When TiHf3N5 (No. 2) is calculated with r²SCAN, the density is 9.96 g/cm³, the energy above competing phases is 88 meV/atom, the cohesive energy is 7.10 eV/atom and the states at Fermi level is 0.24 per eV per atom.

When AuGe2BO6 (No. 5) is calculated with r²SCAN, the density is 5.79 g/cm³, the energy above competing phases is 195 meV/atom and the cohesive energy is 4.99 eV/atom.

We ran r²SCAN on Mn3Ni8Al5 (Pm-3m) and found that its density is 6.70 g/cm³, its energy above competing phases is 15 meV/atom, its cohesive energy is 4.59 eV/atom and its states at Fermi level is 0.62 per eV per atom.

When GaTlK2O4 (No. 82) is calculated with r²SCAN, the density is 5.13 g/cm³, the energy above competing phases is 50 meV/atom and the cohesive energy is 3.79 eV/atom.

We ran HSE06+D3 on K13Cu15Te14 (P3) and found that its density is 4.85 g/cm³ and its energy above competing phases is 35 meV/atom.

We ran r²SCAN on In3TlS5 (No. 11) and found that its density is 5.32 g/cm³, its energy above competing phases is -10 meV/atom and its cohesive energy is 3.42 eV/atom.

When RuNi3Sb3 (No. 12) (nonmagnetic calculation) is calculated with r2SCAN+rVV10, the density is 9.45 g/cm³, the cohesive energy is 4.41 eV/atom and the states at Fermi level is 0.526 per eV per atom.

We ran r2SCAN+rVV10 on PtIn2GeS5 (C2/m) and found that its density is 5.80 g/cm³, its energy above competing phases is 109 meV/atom and its cohesive energy is 4.00 eV/atom.